DFT results

compound	space group	case	method	remark	result
amorphous 2:3:1 indium-gallium-zinc oxide	-	O atom (neighbours Ga at 1.86 Å (which has 4 O), Zn at 1.88 Å (4 O), In at 2.10 Å (6 O)), melt-quench model no. 8, without defects	LAK ΔSCF on r²SCAN geometries	not checked against measurements; a learned potential made the glass	core-level O 1s binding-energy shift (relative to its element's mean in the defect-free film) -0.30 eV
non-crystalline HfO2 layer over a non-crystalline Al2O3 underlayer	-	O atom (bonded to 1 Al at 1.70 Å and 1 Hf at 1.90 Å with an angle of 148°; 5.2 Å from the defect's centre; 0.6 Å into the amorphous Al2O3 from the interface) at interstitial H (charge -1; 0.1 Å into the amorphous HfO2 from the interface) in a stack	PBEsol ΔSCF on HSE06 geometries	atoms' shifts narrowly missed their lab check; one small model of the interface; includes a wider rearrangement of the stack	core-level O 1s binding-energy shift (relative to the mean line inside the amorphous Al2O3 without the defect) -0.74 eV; initial-state part of the O 1s shift (relative to the mean line inside the amorphous Al2O3 without the defect) -0.34 eV; final-state (screening) part of the O 1s shift (relative to the mean line inside the amorphous Al2O3 without the defect) -0.40 eV
amorphous Ga2O3	-	O atom (neighbours Ga at 1.89 Å (which has 4 O), Ga at 1.92 Å (4 O), Ga at 1.93 Å (5 O); 2.17 Å from the defect) at an O vacancy holding one H (charge +1; as H on metal; the missing O was bonded to 3 Ga; nearest metals Ga at 1.9 Å, Ga at 2.0 Å, Ga at 2.4 Å, Ga at 2.8 Å and Ga at 3.6 Å)	HSE06 ΔSCF on r²SCAN geometries	not checked against measurements; a learned potential made the glass; without the cell's charged background, about 0.2 eV higher per unit of positive charge	core-level O 1s binding-energy shift (relative to its element's mean in the defect-free film) 0.35 eV
amorphous InZnO_x (In/Zn = 1/3)	-	O atom (neighbours Zn at 1.91 Å (which has 3 O), In at 2.11 Å (6 O), Zn at 2.13 Å (4 O), Zn at 2.18 Å (4 O); 2.73 Å from the defect) at an O vacancy (charge +2; the missing O was bonded to 4 Zn; nearest metals Zn at 1.5 Å, Zn at 1.9 Å, Zn at 2.8 Å, Zn at 2.9 Å and Zn at 3.0 Å)	LAK ΔSCF on r²SCAN geometries	not checked against measurements; a learned potential made the glass; includes a lasting rearrangement of the glass; without the cell's charged background, about 0.2 eV higher per unit of positive charge	core-level O 1s binding-energy shift (relative to its element's mean in the defect-free film) 0.53 eV
(0001) face of hexagonal-phase La2O3 after hydroxylation, with OH at an areal density of 10.0 nm⁻²	-	surface O atom (bonded to 2 La, and to Ti of the adsorbate; 0.1 Å below the adsorbate-free surface's top heavy atom) beside the adsorbed product of the step O-Ti(NMe2)3* + H2O → O-Ti(NMe2)2(OH)* + HNMe2 (earlier: Ti(NMe2)4 binds at O-H and loses NMe2 as HNMe2), at a coverage of 0.83/nm²	r²SCAN ΔSCF on r²SCAN+rVV10 geometries	its lab check passed, but had no case like this; one of several forms of this termination; the surface is metastable, as it has a lower form; the substrate's O line converged slowly; the product may have lower forms; a little less sure, as it converged slowly	core-level O 1s binding-energy shift (relative to the substrate's own line) 1.03 eV; final-state (screening) part of the O 1s shift (relative to the substrate's own line) 0.20 eV
m-HfO2(001)/a-SiO2 heterostructure	-	O atom (bonded to 4 Hf at 2.08 to 2.25 Å; 2.6 Å from the defect's centre; 5.1 Å into the monoclinic HfO2 from the interface) at an O vacancy (charge -2; 5.9 Å into the monoclinic HfO2 from the interface) in a stack	PBEsol ΔSCF on HSE06 geometries	atoms' shifts narrowly missed their lab check; one small model of the interface	core-level O 1s binding-energy shift (relative to the mean line inside the monoclinic HfO2 without the defect) -0.02 eV; initial-state part of the O 1s shift (relative to the mean line inside the monoclinic HfO2 without the defect) 0.10 eV; final-state (screening) part of the O 1s shift (relative to the mean line inside the monoclinic HfO2 without the defect) -0.12 eV
amorphous InGaO_x (In/Ga = 2/1)	-	O atom (of a hydroxyl; neighbours In at 2.24 Å (which has 5 O), In at 2.29 Å (6 O), In at 2.37 Å (6 O); H at 0.982 Å; 0.98 Å from the defect) at interstitial H (charge -1; as a hydroxyl; nearest metals In at 2.4 Å, In at 2.5 Å, In at 2.5 Å, In at 2.9 Å and Ga at 3.2 Å)	LAK ΔSCF on r²SCAN geometries	a learned potential made the glass; it may ionize in a larger cell; metals trap two of the electrons, and in HSE06 such forms are almost never as stable as charge +1; includes a lasting rearrangement of the glass; without the cell's charged background, about 0.2 eV higher per unit of positive charge	core-level O 1s binding-energy shift (relative to its element's mean in the defect-free film) 0.67 eV
amorphous 5:1:6 indium-gallium-zinc oxide	-	O atom (neighbours Ga at 1.91 Å (which has 3 O), In at 2.10 Å (5 O), In at 2.20 Å (5 O); 3.1 Å from the defect) at an O vacancy with one H 2.0 Å away (charge -1; as H on metal; the missing O was bonded to 1 In, 1 Ga and 1 Zn; the metals nearest to the vacant site are Zn at 1.6 Å, Ga at 1.7 Å, In at 2.3 Å, Zn at 3.4 Å and In at 3.4 Å)	LAK ΔSCF on r²SCAN geometries	not checked against measurements; a learned potential made the glass; it may ionize in a larger cell; metals trap two of the electrons, and in HSE06 such forms are almost never as stable as charge +1; without the cell's charged background, about 0.2 eV higher per unit of positive charge	core-level O 1s binding-energy shift (relative to its element's mean in the defect-free film) -0.64 eV
amorphous 1:1:2 indium-gallium-zinc oxide	-	O atom (neighbours Zn at 1.88 Å (which has 4 O), Zn at 1.88 Å (4 O), Zn at 1.94 Å (4 O); 3.63 Å from the defect) at an O vacancy with one H 4.8 Å away (charge -1; as H on metal; the missing O was bonded to 1 In and 2 Zn; the metals nearest to the vacant site are In at 1.4 Å, Zn at 2.0 Å, Zn at 2.5 Å, Zn at 3.1 Å and Zn at 3.3 Å)	HSE06 ΔSCF on r²SCAN geometries	not checked against measurements; a learned potential made the glass; metals trap two of the electrons, and in HSE06 such forms are almost never as stable as charge +1; without the cell's charged background, about 0.2 eV higher per unit of positive charge	core-level O 1s binding-energy shift (relative to its element's mean in the defect-free film) -1.17 eV
amorphous In-Zn oxide (In:Zn = 5:1)	-	O atom (neighbours In at 2.08 Å (which has 6 O), In at 2.09 Å (5 O), In at 2.17 Å (5 O); 2.35 Å from the defect) at interstitial H (charge -1; as H on metal; nearest metals Zn at 1.7 Å, In at 1.9 Å, In at 2.3 Å, In at 3.1 Å and In at 3.4 Å)	r²SCAN ΔSCF	not checked against measurements; a learned potential made the glass; usually not the lowest form at this charge; without the cell's charged background, about 0.2 eV higher per unit of positive charge	core-level O 1s binding-energy shift (relative to its element's mean in the defect-free film) -0.45 eV
monoclinic ZrO2	P21/c	gold incorporated on the zirconium sublattice, charge -1, atom: O with 1 Au at 1.96 Å and 2 Zr at 2.05 to 2.22 Å, 2.0 Å from the defect	r²SCAN ΔSCF	such values missed their lab check	core-level O 1s binding-energy shift (relative to the same site in the perfect crystal) 0.17 eV; core-level O 1s binding-energy shift (relative to the mean over O's sites in the perfect crystal) -0.05 eV; initial-state part of the O 1s shift (relative to the same site in the perfect crystal) 0.48 eV; final-state (screening) part of the O 1s shift (relative to the same site in the perfect crystal) -0.31 eV
amorphous Al2O3 on amorphous InGaZn4O7	-	O atom (bonded to 1 Al at 1.88 Å, 1 Ga at 1.90 Å and 2 Zn at 2.01 to 2.06 Å; 0.2 Å into the amorphous Al2O3 from the interface) in a stack	PBEsol ΔSCF on HSE06 geometries	atoms' shifts narrowly missed their lab check; one small model of the interface	core-level O 1s binding-energy shift (relative to the mean line inside the amorphous Al2O3) 0.39 eV; initial-state part of the O 1s shift (relative to the mean line inside the amorphous Al2O3) 1.17 eV; final-state (screening) part of the O 1s shift (relative to the mean line inside the amorphous Al2O3) -0.78 eV